Crystal & Space group & System & Method & Remark & Result \\
\hline
hydroxylated anatase-phase TiO$_{2}$(001) at a terminal OH density of 4.7 nm⁻² & - & etch step *Ti + *OH + HF(g) + NH3(g) → *Ti-F + H2O(g) + NH3(g) (HF turning OH into H2O, with NH3 as the proton's relay), periodic surface cell, 1.28 nm² in area & r²SCAN+rVV10 & not checked against measurements; the product is barely a minimum & reaction energy (from the separated reactants to the adsorbed products, before desorption) -1.71 eV; desorption energy of both gaseous products 1.32 eV \\
dimer-reconstructed Si(100)-(2×1) surface with each dimer atom capped by one H & - & etch step (*Si)SiF3 + H2O(g) → *SiH + SiF3(OH)(g) (H2O breaking the last Si-Si back bond; once the site has reacted with 2 HF), periodic surface cell, 1.18 nm² in area & transition-state theory on rev-vdW-DF2//r²SCAN+rVV10 & r2SCAN+rVV10 missed its lab check on barriers & log10 of the rate of crossing the barrier in s⁻¹ (from the gas at 1 Torr, per free site, 25 °C) -18.6; log10 of the rate of crossing the barrier in s⁻¹ (from the gas at 1 Torr, per free site, 250 °C) -9.7; log10 of the rate of crossing the barrier in s⁻¹ (from the gas at 1 Torr, per free site, 600 °C) -4.8; log10 of the rate constant of crossing the barrier in s⁻¹ (from the adsorbed state, 25 °C) -11.9; log10 of the rate constant of crossing the barrier in s⁻¹ (from the adsorbed state, 250 °C) -1.9 \\
F on O's site in amorphous In-Ga-Zn oxide (In:Ga:Zn = 3:2:1) & - & at an O site originally bonded to Ga at 1.88 Å, Ga at 1.89 Å, In at 2.25 Å, In at 2.29 Å, Fermi level at the conduction band minimum, against ½F2 and ½O2 & hybrid DFT (HSE06) & a learned potential made the glass; not checked against measurements; one site in one model & formation energy (charge +1) -0.46 eV \\
CH$_{4}$* → CH$_{3}$* + H* over Rh(111) with a CH$_{3}$ precoverage of 6.0 per nm² & - & slab area 1.01 × 10⁻¹⁴ cm² per cell & rev-vdW-DF2 & this method missed its lab check on clean surfaces' barriers; the search may have missed a lower arrangement of the layer & activation barrier from the adsorbed reactant 0.80 eV; reverse activation barrier from the separately adsorbed products 0.62 eV; energy of the transition state relative to the gas-phase reactant 0.64 eV; energy of the transition state less that on the clean surface, both relative to the gas 0.16 eV \\
dried amorphous SiO$_{2}$ surface with strained, exposed Si and a free OH density of 1.4 nm⁻² & - & C atom (bonded to 2 H and 2 C; the higher in binding energy of 2 such) of intact adsorbed BuSH, areal coverage of 0.69 per square nanometer & r²SCAN+rVV10 & one small patch, and a learned potential made the glass; the surface is metastable, as it has a lower form & bond length C-H 1.10 Å; shortest bond length C-C 1.52 Å; longest bond length C-C 1.53 Å; height above the adsorbate-free surface's top heavy atom 0.2 Å \\
4H-silicon carbide & - & In dopant on a C site, substitutional site 2b, coordination number 4 with Si ligands, mean bond length at the site 1.88 Å & hybrid DFT (HSE06) & the host's gap may be too narrow; not checked against measurements & transition level above valence band (+3/+2) 0.44 eV; transition level below conduction band (+3/+2) 2.70 eV; transition level above valence band (+2/+1) 1.01 eV; transition level below conduction band (+2/+1) 2.13 eV; transition level above valence band (+1/0) 1.63 eV; transition level below conduction band (+1/0) 1.51 eV \\
amorphous InGaZnO$_{4}$ with a low mass density of 5.53 g cm⁻³ & - & O atom (bonded to 1 In, 1 Ga and 1 Zn; 2.79 Å from the defect) at an O vacancy holding one H (charge +1; as H on metal; the missing O was bonded to 3 In and 1 Ga; nearest metals Ga at 1.9 Å, In at 2.2 Å, In at 2.4 Å, In at 2.6 Å and Zn at 3.3 Å) & LAK on r²SCAN geometries & such values missed their lab check; a learned potential made the glass; includes a lasting rearrangement of the glass; the sign means little, as η is near 1 & quadrupole coupling C_Q of ¹⁷O -4.62 MHz \\
lithium tantalate & R3c & cleavage fracture on (11$\bar{2}$0) planes, LiNbO3-type structure, a cut that shares one atomic plane's atoms between the two sides, with Li and Ta outermost on both sides & DFT (r2SCAN) & not checked against measurements; may depend on the slab's thickness; the slab may have begun to change phase, so it may depend on the thickness & relaxed work of separation (both faces together, in the 1×1 cell) 2.87 J/m² \\
bare C54-TiSi2(001) & - & reaction Mo(cht)(CO)3 → Mo(cht)(CO)2* + CO* (Mo(cht)(CO)3 = tricarbonyl(cycloheptatriene)molybdenum), 1.57 nm² cell & r²SCAN+rVV10 & a structure isn't fully relaxed; other bonds change too; the slab has a lower form & Bader charge of the reacting Ti atom at the transition state 1.29 e; Bader charge of the reacting Mo atom at the transition state 1.02 e; Bader charge of the reacting C atom at the transition state 0.68 e \\
N3≡Ga• dangling bond near the SiO$_{2}$/GaN polar-face interfaces & - & Ga-face GaN(0001)/SiO$_{2}$, interface no. 1, 0.6 Å on the GaN side & HISS & one site in one model; shallow levels aren't counted & stable charge with the Fermi level at the VBM of GaN 1 e; stable charge with the Fermi level at the CBM of GaN 0.00 e \\
gas-phase silylation Cu(acac)2 + Si2H6 → Cu(SiH3)(acac) + SiH3OC(CH3)(CHC(CH3)(O)) & - & acac: acetylacetonate & transition-state theory with Eckart tunneling on PBE0-D3(BJ)//ωB97X-D3(BJ) & not checked against measurements & log10 of the rate constant in cm³ molecule⁻¹ s⁻¹ (100 °C, high-pressure limit) -31.0; log10 of the rate constant in cm³ molecule⁻¹ s⁻¹ (200 °C, high-pressure limit) -27.5; log10 of the rate constant in cm³ molecule⁻¹ s⁻¹ (300 °C, high-pressure limit) -25.2; log10 of the rate constant in cm³ molecule⁻¹ s⁻¹ (400 °C, high-pressure limit) -23.5 \\
monoclinic HfO$_{2}$($\bar{1}$11) with hydroxyl coverages of 2.3 OH/nm² (terminal) and 2.3 OH/nm² (bridging) & - & reaction O-H* + HfI4 → O-HfI3* + HI (first ligand exchange), slab model with a 1.31 nm² lateral cell & rev-vdW-DF2//r²SCAN+rVV10 & not checked against measurements & reaction energy (from the separated reactants to the separated products) -1.28 eV; reaction energy (from the separated reactants to the separated products, at the best site found) -1.75 eV; reaction energy (from the separated reactants to the adsorbed products, before desorption) -1.87 eV; desorption energy of the gaseous product 0.60 eV \\
gas-phase reaction SEt2 → SHEt + C2H4 & - & - & ωB97M(2)//PBE0-D3(BJ) & not checked against measurements & reaction enthalpy at 298 K 93.5 kJ/mol \\
deposition of solid Mo from gaseous MoO$_{2}$I$_{2}$ and CH$_{3}$OH by MoO$_{2}$I$_{2}$ + 3 CH$_{3}$OH → Mo + 3 HCHO + 2 H$_{2}$O + 2 HI, with all other species gaseous & - & - & RPBE//rev-vdW-DF2 & this method missed its lab check, putting depositions too far uphill & electronic reaction energy 4.07 eV; reaction free energy with each gas at 1 bar (200 °C) 1.66 eV; reaction free energy with each gas at 1 bar (300 °C) 1.26 eV; reaction free energy with each gas at 1 bar (400 °C) 0.86 eV \\
H solute at the Ru(0001)∥BLG coincidence-lattice interface & - & substituting on the most compressed Ru site, one solute atom per 0.82 nm², matched at 13:16 surface cells, rotated by 13.9°, graphene strained by -1% and -1% & r²SCAN+rVV10 & not checked against measurements; an idealized interface, with no sites tried inside the graphene; the solute relaxes over 1 Å off that site & segregation energy from an interstitial site in bulk Ru (negative if bound) 0.76 eV \\
gaseous AlCl3(AsH3) & - & name: (arsine)trichloroaluminium & ωB97X-D3(BJ) & - & zero-point energy 0.821 eV; lowest harmonic wavenumber 60 cm-1; highest harmonic wavenumber 2368 cm-1 \\
a-Si$_{3}$N$_{4}$ with 4.3 NH$_{2}$/nm² and 4.3 NH/nm² & - & reaction N-H* + Hf(NO3)4 → N-Hf(NO3)3* + HNO3 at a full inhibitor layer of acetylacetone (enol) (bound by Hacac + NH2* → C5H7O2* + NH3; 3.4 per nm²), lateral cell area 1.16 nm², under 10 Pa of gas & transition-state theory on rev-vdW-DF2//r²SCAN+rVV10 & not checked against measurements; from a constrained structure, not a true saddle; its edge-sharing tetrahedra may be unusually reactive; one patch of a glass that a learned potential made; the final products' energy is unknown; the slab has a lower form; with estimated vibrations & log10 of the net rate per site in s⁻¹, ignoring competing reactions (150 °C) -51.3; log10 of the net rate per site in s⁻¹, ignoring competing reactions (250 °C) -42.1; log10 of the net rate per site in s⁻¹, ignoring competing reactions (350 °C) -35.9 \\
isolated Sc⁰–Mn⁰ atom pair & - & lowest electronic state found, head-on collision, vs. center-of-mass energy & scalar-relativistic ωB97M-V & not checked against measurements & distance of closest approach (at 3000 eV) 0.3339 Å \\
clean In$_{0.5}$Ga$_{0.5}$As(110) surface & - & surface As atom (bonded to Ga and 2 In; level with the surface's top heavy atom; one of 3 alike) & r²SCAN+rVV10 & the alloy is an ordered stand-in & bond length As-Ga 2.42 Å; shortest bond length As-In 2.60 Å; longest bond length As-In 2.65 Å \\
trivalent Si center back-bonded to two Si atoms and one O atom near the interface of Si(001)/SiO$_{2}$/HfO$_{2}$ & - & 0.5 Å into the Si from interface 4, the lower (001) face of Si against SiO2, total charge 0, reaction: Si-H + H2O → Si-OH + H2 & DFT (r2SCAN) & one path at one site in one model; not checked against measurements & energy of the initial state relative to the neutral passivated site alone and H2O in the gas -1.36 eV \\
C11b MoSi$_{2}$ (112)[1$\bar{1}$0] symmetric tilt GB with Cu on Mo sites & - & segregant areal density 1.22 nm^-2 & LAK + Landauer transport & the same calculation in r2SCAN missed its lab check on pure metals' clean boundaries; the functionals differ widely on the added resistance; may not be converged; sensitive to the cell, as the crystal has few channels & specific resistance added to the clean boundary's -1.6 fΩ m²; specific resistance 14.8 fΩ m²; mean electron reflection probability 63.3 %; Landauer conductance per area 0.04271 ×10¹⁵ S/m² \\
amorphous Al$_{2}$O$_{3}$ with 7.2×10¹⁴ OH/cm² & - & reaction C6H4N3* + H* → benzotriazole at a full inhibitor layer of benzotriazole (bound by benzotriazole + OH* → C6H4N3* + H2O; 3.6 per nm²), 1.11 nm² of surface per supercell & r²SCAN+rVV10 & one patch of a glass that a learned potential made; other bonds change too; the slab has a lower form & Bader charge of the reacting Al atom at the transition state 2.59 e; Bader charge of the reacting O atom at the transition state -1.59 e; Bader charge of the reacting H atom at the transition state 0.60 e \\
hydrolysis of the Si–C bond in Si(OH)$_{3}$-CH$_{2}$CH$_{2}$SiH$_{3}$ (a cluster model of SiC or SiCO) by water in aqueous solution & - & neat H₂O, direct path not via an adduct, 3 added explicit H₂O & ωB97M-V/C-PCM//B3LYP-D4 & this method missed its lab check; the change with temperature is unreliable & log10 of the Eyring rate per bond in s⁻¹ (80 °C, in pure water) -19.3; log10 of the Eyring rate per bond in s⁻¹ (160 °C, in pure water) -15.1 \\
holes self-trapped as a peroxide in the +2 charge state in amorphous indium gallium oxide (In:Ga atomic ratio 2:1) & - & within a few Å of an O site at E$_{V}$, original In–O bond distances 2.02/2.07/2.14 Å, E$_{F}$ = E$_{C}$, relative to the defect-free film & DFT (r2SCAN) & a learned potential made the glass; not checked against measurements, and a related check on crystals missed; one site in one model & formation energy (charge +2) 2.65 eV \\